r2SCAN predicts that PtPdCaSi$_2$ (I$\bar{4}$m2) has a unscreened plasma energy of free electrons of 5.22 eV, a lowest plasmon of 16.25 eV, a plasmonic quality −ε1/ε2 at 633 nm of 0.71, a sunlight absorbed by an opaque piece of 36 %, a daylight through a 10 nm film of 45 % and a width of hyperbolic range of 0.00 eV.

r2SCAN+rVV10 gives Au2SbTe2 (P-3m1) a unscreened plasma energy of free electrons of 5.35 eV, a lowest plasmon of 15.66 eV, a plasmonic quality −ε1/ε2 at 633 nm of 0.59, a sunlight absorbed by an opaque piece of 29 %, a daylight through a 10 nm film of 20 % and a width of hyperbolic range of 0.00 eV.

r2SCAN predicts that Pt$_4$PdSr$_2$Sb$_3$ (P$\bar{4}$m2) has a unscreened plasma energy of free electrons of 4.18 eV, a least unscreened plasma energy over polarisations of 3.04 eV, a lowest plasmon of 13.14 eV, a plasmonic quality −ε1/ε2 at 633 nm of 0.04, a sunlight absorbed by an opaque piece of 46 % and a daylight through a 10 nm film of 34 %.

r2SCAN gives ZrCu2Cd (Fm-3m) a unscreened plasma energy of free electrons of 4.33 eV, a lowest plasmon of 12.70 eV, a plasmonic quality −ε1/ε2 at 633 nm of 0.12, a sunlight absorbed by an opaque piece of 48 %, a daylight through a 10 nm film of 39 % and a mean interband ε2 from 800 to 2500 nm of 27.

r2SCAN gives Sc$_2$CAs (P6$_3$/mmc) a unscreened plasma energy of free electrons of 5.05 eV, a least unscreened plasma energy over polarisations of 0.73 eV, a lowest plasmon of 17.69 eV, an interband onset of 0.51 eV, a sunlight absorbed by an opaque piece of 46 % and a daylight through a 10 nm film of 31 %.

r2SCAN predicts that Be$_2$Nb$_3$ (P4/mbm) has a unscreened plasma energy of free electrons of 4.49 eV, a least unscreened plasma energy over polarisations of 4.02 eV, a lowest plasmon of 20.35 eV, a plasmonic quality −ε1/ε2 at 633 nm of 0.05, a sunlight absorbed by an opaque piece of 39 % and a daylight through a 10 nm film of 24 %.

r2SCAN gives TaNiIr2 (P4/mmm) a unscreened plasma energy of free electrons of 4.16 eV, a least unscreened plasma energy over polarisations of 3.59 eV, a lowest plasmon of 15.12 eV, a sunlight absorbed by an opaque piece of 41 %, a daylight through a 10 nm film of 10 % and a width of hyperbolic range of 0.00 eV.

r2SCAN gives AuCu$_{12}$Pd$_3$ (P4/mmm) a unscreened plasma energy of free electrons of 6.68 eV, a least unscreened plasma energy over polarisations of 6.53 eV, a plasmonic quality −ε1/ε2 at 633 nm of 0.83, a sunlight absorbed by an opaque piece of 29 %, a daylight through a 10 nm film of 31 % and a width of hyperbolic range of 0.00 eV.

r2SCAN gives Ni$_2$Zr$_3$Si$_4$ (C2/m) a unscreened plasma energy of free electrons of 2.70 eV, a least unscreened plasma energy over polarisations of 2.46 eV, a lowest plasmon of 18.43 eV, a sunlight absorbed by an opaque piece of 46 %, a daylight through a 10 nm film of 25 % and a width of hyperbolic range of 0.00 eV.

r2SCAN gives Rh$_3$TiHf$_2$ (Immm) a unscreened plasma energy of free electrons of 3.60 eV, a least unscreened plasma energy over polarisations of 2.50 eV, a sunlight absorbed by an opaque piece of 45 %, a daylight through a 10 nm film of 21 % and a mean interband ε2 from 800 to 2500 nm of 34.

r2SCAN predicts that Sr2ScPt7P3 (I-4m2) has a unscreened plasma energy of free electrons of 2.49 eV, a least unscreened plasma energy over polarisations of 1.36 eV, a lowest plasmon of 14.32 eV, a plasmonic quality −ε1/ε2 at 633 nm of 0.12, a sunlight absorbed by an opaque piece of 45 % and a daylight through a 10 nm film of 27 %.

r2SCAN predicts that Ir$_6$WNb (P4/mmm) has a unscreened plasma energy of free electrons of 5.61 eV, a lowest plasmon of 13.92 eV, a sunlight absorbed by an opaque piece of 37 %, a daylight through a 10 nm film of 8 %, a width of hyperbolic range of 0.00 eV and a mean interband ε2 from 800 to 2500 nm of 34.

r2SCAN gives Ti$_6$C$_2$ON$_3$ (C2/m) a unscreened plasma energy of free electrons of 4.36 eV, a least unscreened plasma energy over polarisations of 3.14 eV, a lowest plasmon of 12.29 eV, a plasmonic quality −ε1/ε2 at 633 nm of 1.1, a sunlight absorbed by an opaque piece of 39 % and a daylight through a 10 nm film of 59 %.

r2SCAN predicts that Pd$_3$BaAs (P4/nmm) has a unscreened plasma energy of free electrons of 2.90 eV, a lowest plasmon of 11.93 eV, a sunlight absorbed by an opaque piece of 53 %, a daylight through a 10 nm film of 32 %, a width of hyperbolic range of 0.00 eV and a mean interband ε2 from 800 to 2500 nm of 19.

r2SCAN gives Sc2Mg2Zn (I4/mmm) a unscreened plasma energy of free electrons of 3.15 eV, a least unscreened plasma energy over polarisations of 2.73 eV, a lowest plasmon of 12.53 eV, a plasmonic quality −ε1/ε2 at 633 nm of 0.53, a sunlight absorbed by an opaque piece of 37 % and a daylight through a 10 nm film of 29 %.

r2SCAN gives Al$_5$CuZr$_2$ (Pbam) a unscreened plasma energy of free electrons of 4.77 eV, a least unscreened plasma energy over polarisations of 4.70 eV, a lowest plasmon of 16.53 eV, a sunlight absorbed by an opaque piece of 46 %, a daylight through a 10 nm film of 21 % and a width of hyperbolic range of 0.00 eV.

r2SCAN predicts that Hf$_8$C$_4$N$_3$ (C2/m) has a unscreened plasma energy of free electrons of 3.77 eV, a least unscreened plasma energy over polarisations of 3.60 eV, a lowest plasmon of 21.24 eV, a sunlight absorbed by an opaque piece of 48 %, a daylight through a 10 nm film of 34 % and a width of hyperbolic range of 0.00 eV.

r2SCAN gives AuMn$_2$Ti$_3$ (P4/mmm) a unscreened plasma energy of free electrons of 3.94 eV, a least unscreened plasma energy over polarisations of 1.80 eV, a lowest plasmon of 13.98 eV, a plasmonic quality −ε1/ε2 at 633 nm of 0.15, a sunlight absorbed by an opaque piece of 41 % and a daylight through a 10 nm film of 32 %.

r2SCAN gives In$_5$PdSc (P4/mmm) a unscreened plasma energy of free electrons of 5.40 eV, a least unscreened plasma energy over polarisations of 3.92 eV, a lowest plasmon of 11.85 eV, a plasmonic quality −ε1/ε2 at 633 nm of 0.32, a sunlight absorbed by an opaque piece of 34 % and a daylight through a 10 nm film of 17 %.

r2SCAN gives Ni$_2$YSi$_2$ (P4/nmm) a unscreened plasma energy of free electrons of 5.02 eV, a least unscreened plasma energy over polarisations of 4.17 eV, a lowest plasmon of 17.29 eV, a plasmonic quality −ε1/ε2 at 633 nm of 0.16, a sunlight absorbed by an opaque piece of 42 % and a daylight through a 10 nm film of 37 %.

r2SCAN gives AgNiMg$_2$ (P4/mmm) a unscreened plasma energy of free electrons of 6.89 eV, a least unscreened plasma energy over polarisations of 6.26 eV, a lowest plasmon of 10.30 eV, a plasmonic quality −ε1/ε2 at 633 nm of 0.18, a sunlight absorbed by an opaque piece of 28 % and a daylight through a 10 nm film of 18 %.

r2SCAN gives Ga$_3$Au$_5$Ba$_2$ (P$\bar{4}$m2) a unscreened plasma energy of free electrons of 4.10 eV, a least unscreened plasma energy over polarisations of 2.54 eV, a lowest plasmon of 9.44 eV, a plasmonic quality −ε1/ε2 at 633 nm of 0.63, a sunlight absorbed by an opaque piece of 37 % and a daylight through a 10 nm film of 31 %.

r2SCAN+rVV10 gives AuGeTe$_4$ (C2/m) a unscreened plasma energy of free electrons of 6.67 eV, a least unscreened plasma energy over polarisations of 4.76 eV, a lowest plasmon of 16.65 eV, a plasmonic quality −ε1/ε2 at 633 nm of 1.6, a sunlight absorbed by an opaque piece of 20 % and a daylight through a 10 nm film of 24 %.

r2SCAN gives CuCaGe (P6$_3$/mmc) a unscreened plasma energy of free electrons of 4.93 eV, a least unscreened plasma energy over polarisations of 3.44 eV, a lowest plasmon of 3.35 eV, a width of clear window above plasmon of 0.00 eV, a sunlight absorbed by an opaque piece of 43 % and a daylight through a 10 nm film of 31 %.